{"formula": "Ac2NiMnO6", "sg": "Fm-3m", "xc": "r2SCAN+U", "effective electron mass m_n* in the direction of lowest mass [mₑ]": 0.73, "electron effective mass in the heaviest direction [mₑ]": 0.73, "m*_DOS,e [mₑ]": 1.00, "energy separation to the next conduction band at the CBM [eV]": 1.92, "smallest splitting between the lowest and next conduction bands near the conduction band minimum [eV]": 1.72, "minimum eigenvalue of the hole effective-mass tensor [mₑ]": 0.69}
{"formula": "NaCr5Se8", "sg": "C2/m", "xc": "r²SCAN", "effective electron mass m_n* in the direction of lowest mass [mₑ]": 0.66, "electron effective mass in the heaviest direction [mₑ]": 2.16, "m*_DOS,e [mₑ]": 1.30, "energy separation to the next conduction band at the CBM [eV]": 0.51, "smallest splitting between the lowest and next conduction bands near the conduction band minimum [eV]": 0.11, "minimum eigenvalue of the hole effective-mass tensor [mₑ]": 0.75}
{"formula": "RbCr5Te6Se2", "sg": "C2/m", "xc": "r²SCAN", "effective electron mass m_n* in the direction of lowest mass [mₑ]": 1.13, "electron effective mass in the heaviest direction [mₑ]": 13.07, "m*_DOS,e [mₑ]": 2.05, "energy separation to the next conduction band at the CBM [eV]": 0.23, "smallest splitting between the lowest and next conduction bands near the conduction band minimum [eV]": 0.09, "minimum eigenvalue of the hole effective-mass tensor [mₑ]": 0.54}
{"formula": "CsLaCdTe3", "sg": "Cmcm", "xc": "r²SCAN", "effective electron mass m_n* in the direction of lowest mass [mₑ]": 0.32, "electron effective mass in the heaviest direction [mₑ]": 1.44, "m*_DOS,e [mₑ]": 0.57, "energy separation to the next conduction band at the CBM [eV]": 0.42, "smallest splitting between the lowest and next conduction bands near the conduction band minimum [eV]": 0.13, "abs(E_c↑ − E_c↓) [eV]": 0.00}